Simulation summary

At the DFT-PBEsol level, a (111) film of Au (about 13 Å thick, with Al for the outermost Au) shows a mean nearest-neighbour distance of 2.673 Å, a thickness between the outermost atoms of 11.20 Å and a nearest-neighbour distance from a substitution site to the rest of the slab of 2.478 Å.